Simulation summary

## Gd3Au2In3 (P-62m), (11-21) surface
r2SCAN meta-GGA results
adsorption energy of intact H₂O (r²SCAN): -0.91 eV

## Bi2Fe4O9 (Pbam), (100) surface
r2SCAN meta-GGA results
adsorption energy of intact H₂O (r²SCAN): -0.92 eV

## Ga₂AsS (P4/mmm, no. 123), (1 1 0) surface plane
r2SCAN meta-GGA results
adsorption energy of intact H₂O (r²SCAN): -0.27 eV

## Cu8Ge (I4/mmm), (301) surface
r2SCAN meta-GGA results
adsorption energy of intact H₂O (r²SCAN): -0.34 eV

## ScTl₃ (Pm3̄m, no. 221), (1 1 1) surface plane
r2SCAN meta-GGA results
adsorption energy of intact H₂O (r²SCAN): -0.84 eV

## Co₃B (tricobalt boride) (Pnma, no. 62), (1 1 0) surface plane
r2SCAN meta-GGA results
adsorption energy of intact H₂O (r²SCAN): -0.76 eV

## Pd₈Ga₂P (C2/m, no. 12), (2 0 1) surface plane
r2SCAN meta-GGA results
adsorption energy of intact H₂O (r²SCAN): -0.52 eV

## B33 titanium nickelide (Cmcm, no. 63), (0 1 0) surface plane
r2SCAN meta-GGA results
adsorption energy of intact H₂O (r²SCAN): -0.99 eV